According to r2SCAN+rVV10, AlOCl (aluminum oxychloride) (space group #29) has a calculated E_g (nonpolar reference) of 4.59 eV.
According to r²SCAN, MgZn₃(CO₃)₄ (space group #148) (T = 300 K) has an upper cut-off frequency enclosing 50% of the integrated spectral thermal conductivity κ(ω) of 91 cm⁻¹ and an upper cut-off frequency enclosing 90% of the integrated spectral thermal conductivity κ(ω) of 233 cm⁻¹.
At the r²SCAN level, Zr₂Te (space group #62) (T = 300 K) shows a median mean free path (MFP) of heat-conducting phonons of 41 nm, a κ-weighted median phonon speed of 2.4 km/s and a thermal-conductivity-weighted median phonon lifetime of 16 ps.
At the r2SCAN+U level, Ca3Cr2Si3O12 (space group Ia-3d) shows a vibrational free energy F_vib at T = 50 K of 85 meV per atom, a vibrational free energy F_vib at T = 100 K of 85 meV per atom, a vibrational free energy F_vib at T = 200 K of 79 meV per atom, a vibrational free energy F_vib at T = 298 K of 68 meV per atom, a vibrational free energy F_vib at T = 600 K of 1 meV per atom and a vibrational free energy F_vib at T = 1000 K of -140 meV per atom.
At the r²SCAN level, TlYbS₂ (space group #166) shows a shortest Yb–S distance of 2.72 Å and a shortest Tl–S distance of 3.19 Å.
At the r²SCAN level, Sc₂SiO₅ (scandium oxyorthosilicate) (space group #141) (T = 300 K) shows a median mean free path (MFP) of heat-conducting phonons of 18 nm, a κ-weighted median phonon speed of 4.5 km/s and a thermal-conductivity-weighted median phonon lifetime of 4.5 ps.
At the r²SCAN level, NiTa₃S₆ (space group #182) shows an E_f of -1.15 eV/atom.
At the r²SCAN level, LiYW₂O₈ (lithium yttrium tungstate) (space group #13) (T = 300 K) shows a lattice contribution to the thermal conductivity parallel to a of 2.6 W m-1 K-1, a b-axis lattice thermal conductivity of 1.3 W m-1 K-1 and a κ_L,c of 1.9 W m-1 K-1.
At the r2SCAN+rVV10 and r2SCAN level, V2O5 (space group P21/c) shows a ν of the strongest IR band of 717 cm⁻¹, an intensity of the strongest infrared line of 3257 km/mol, a total IR intensity of 13029 km/mol and a highest polar longitudinal optical phonon frequency of 1039 cm⁻¹.
According to r²SCAN, CuScZrSe₄ (space group #74) (remark: may be too low, without LO-TO splitting) has a max. phonon frequency of 292 cm⁻¹.
According to r2SCAN+U, Rb3FeO3 (space group C2/m) (at 300 K) has a lattice contribution to the thermal conductivity parallel to a of 1.1 W m-1 K-1, a b-axis lattice thermal conductivity of 0.72 W m-1 K-1 and a κ_L,c of 0.92 W m-1 K-1.
At the HSE06 + spin-orbit coupling level, CB electrons in Mg₄TeSe₂S (space group #115) shows a 300 K Seebeck coefficient when doped to 1e+18 carriers per cubic centimeter of -303 uV/K, a 300 K Seebeck coefficient when doped to 1e+19 carriers per cubic centimeter of -128 uV/K and a 300 K Seebeck coefficient when doped to 1e+20 carriers per cubic centimeter of -34 uV/K.
According to HSE06 + spin-orbit coupling, p-type transport in CuTaO₃ (space group #62) (remark: The holes are so heavy that they may hop rather than move in bands, which the calculation assumes) has a 600 K Seebeck coefficient when doped to 1e+18 carriers per cubic centimeter of 848 uV/K, a 600 K Seebeck coefficient when doped to 1e+19 carriers per cubic centimeter of 650 uV/K, a 600 K Seebeck coefficient when doped to 1e+20 carriers per cubic centimeter of 451 uV/K and a 600 K Seebeck coefficient when doped to 1e+21 carriers per cubic centimeter of 254 uV/K.
At the r²SCAN level, SrCu₂GeS₄ (space group #5) (T = 300 K) shows a third-order force as a percentage of the second-order force for classical thermal displacements of 21, a 100 × τ_4ph⁻¹/τ_total⁻¹ for heat-carrying modes of 25 and a percentage of lattice thermal conductivity from wave-like tunnelling of 17.
At the r²SCAN level, ScGeSbO6 (space group P42nm) (remark: signs depend on the cell's orientation) shows an electro-optic coefficient r33 of 0.20 pm/V, an electro-optic coefficient r13 of -0.18 pm/V and an electro-optic coefficient r51 of -0.06 pm/V.
According to r2SCAN+U+rVV10, K₃Mo₂Br₉ (space group #176) has a max. phonon frequency of 258 cm⁻¹ and a zone-center wavenumber ν_LO of the highest longitudinal mode of 256 cm⁻¹.
At the r2SCAN + spin-orbit coupling level, p-type transport in CaAg₂GeSe₄ (space group #23) (remark: The undoped crystal's own electrons and holes change the coefficient by 10 μV/K or more up to 10¹⁸ per cm³ at 300 K, up to 10¹⁹ at 600 K and up to 10¹⁹ at 900 K, and the second set's often at heavier doping and lower temperature too. Those values hang on the gap, and on giving electrons and holes the same relaxation time. r2SCAN usually makes a gap too narrow. HSE06 gives these bands a gap of 0.63 eV) shows a 900 K Seebeck coefficient when doped to 1e+18 carriers per cubic centimeter of 9 uV/K, a 900 K Seebeck coefficient when doped to 1e+19 carriers per cubic centimeter of 89 uV/K and a 900 K Seebeck coefficient when doped to 1e+20 carriers per cubic centimeter of 144 uV/K.
According to r²SCAN, BaCaZnF₆ (space group #74) has a highest polar longitudinal optical phonon frequency of 481 cm⁻¹.
At the r²SCAN level, BaCu₂As₂ (space group #139) shows a superconducting transition temperature for μ* = 0.10 of 6.6 K and a superconducting transition temperature for μ* = 0.16 of 4.7 K.
At the r2SCAN and HSE06 level, MgPt₃(SO₄)₆ (space group #146) shows a low-frequency dielectric constant of 6.8.
According to r²SCAN, Sc2GeS4 (space group Pnma) has a Sc root mean square displacement (1D RMSD) at 298 K of 0.105 Å, a Ge root mean square displacement (1D RMSD) at 298 K of 0.167 Å and a S root mean square displacement (1D RMSD) at 298 K of 0.107 Å.
According to HSE, La₃WO₆Cl₃ (space group #176) has an electronic contribution to the dielectric constant of 4.25, an index of refraction (n) of 2.06, a birefringence of 0.086, a R (below E_g) of 0.120 and an electronic dipole polarizability of 26.1 Å³ per formula unit.
At the r²SCAN level, TmAsS (space group Pnma) shows a Tm root mean square displacement (1D RMSD) at 0 K of 0.032 Å, an As root mean square displacement (1D RMSD) at 0 K of 0.040 Å and a S root mean square displacement (1D RMSD) at 0 K of 0.047 Å.
According to r2SCAN+rVV10, Ba₂SrAl₂As₄ (space group #12) (T = 600 K) has a lattice thermal conductivity along the a axis within a single 100 nm grain of 0.83 W m-1 K-1, a b-axis lattice thermal conductivity of a single 100 nm grain of 1.6 W m-1 K-1 and a c-axis lattice thermal conductivity of a single 100 nm grain of 0.70 W m-1 K-1.
At the r²SCAN level, Nd₃Si₂O₈Cl (space group #62) shows an O a-axis RMS displacement at 298 K of 0.086 Å, an rms vibrational amplitude of O in the b direction at 298 K of 0.091 Å, an O c-axis RMS displacement at 298 K of 0.080 Å, a Cl a-axis RMS displacement at 298 K of 0.145 Å, an rms vibrational amplitude of Cl in the b direction at 298 K of 0.084 Å and a Cl c-axis RMS displacement at 298 K of 0.111 Å.
At the r2SCAN+U level, LaNiB₃O₇ (space group #67) shows a shortest B–O distance of 1.40 Å, a shortest Ni–O distance of 1.98 Å and a shortest La–O distance of 2.51 Å.
According to HSE06 + spin-orbit coupling, CB electrons in YAlTeO₆ (space group #163) has a 600 K Seebeck coefficient when doped to 1e+18 carriers per cubic centimeter of -521 uV/K, a 600 K Seebeck coefficient when doped to 1e+19 carriers per cubic centimeter of -326 uV/K, a 600 K Seebeck coefficient when doped to 1e+20 carriers per cubic centimeter of -160 uV/K and a 600 K Seebeck coefficient when doped to 1e+21 carriers per cubic centimeter of -91 uV/K.
At the r2SCAN + spin-orbit coupling level, electrons in C4H6FKN2O6S (space group P-1) (remark: The electrons are so heavy that they may hop rather than move in bands, which the calculation assumes) shows a 900 K Seebeck coefficient when doped to 1e+18 carriers per cubic centimeter of -775 uV/K, a 900 K Seebeck coefficient when doped to 1e+19 carriers per cubic centimeter of -576 uV/K, a 900 K Seebeck coefficient when doped to 1e+20 carriers per cubic centimeter of -377 uV/K and a 900 K Seebeck coefficient when doped to 1e+21 carriers per cubic centimeter of -172 uV/K.
At the r2SCAN + spin-orbit coupling level, p-type transport in BaPd(PO₄)₂ (space group #12) (remark: The undoped crystal's own electrons and holes change the coefficient by 10 μV/K or more up to 10¹⁸ per cm³ at 900 K, and the second set's often at heavier doping and lower temperature too. Those values hang on the gap, and on giving electrons and holes the same relaxation time. r2SCAN usually makes a gap too narrow. HSE06 gives these bands a gap of 2.62 eV) shows a 600 K Seebeck coefficient when doped to 1e+18 carriers per cubic centimeter of 749 uV/K, a 600 K Seebeck coefficient when doped to 1e+19 carriers per cubic centimeter of 551 uV/K, a 600 K Seebeck coefficient when doped to 1e+20 carriers per cubic centimeter of 352 uV/K and a 600 K Seebeck coefficient when doped to 1e+21 carriers per cubic centimeter of 151 uV/K.
According to r²SCAN, Hf₃ZrO₈ (space group #1) has a Hf-projected ⟨ω_ph⟩ of 163 cm⁻¹, a Zr-projected ⟨ω_ph⟩ of 232 cm⁻¹ and an O-projected ⟨ω_ph⟩ of 463 cm⁻¹.
According to GGA-PBEsol, CoPt (space group #51) has an electron-phonon resistivity at 300 K of 5.3 μΩ cm. Experimentally, CoPt (P4/mmm) has a resistivity of 28 μΩ cm (298 K, commercial permanent-magnet alloy, 76.7 wt% Pt).
According to r²SCAN, Rb₂USi₄O₁₂ (space group #2) has a vibrational free energy F_vib at T = 50 K of 83 meV per atom, a vibrational free energy F_vib at T = 100 K of 80 meV per atom, a vibrational free energy F_vib at T = 200 K of 68 meV per atom, a vibrational free energy F_vib at T = 298 K of 50 meV per atom, a vibrational free energy F_vib at T = 600 K of -39 meV per atom and a vibrational free energy F_vib at T = 1000 K of -209 meV per atom.